Computed values

Task: estimate the r2SCAN result for Ge substituting for Al (site 4 of 4) in CaMg3Al8 in P3m1 (1 in 24).
Answer: substitution energy E<sub>sub</sub> 0.06 eV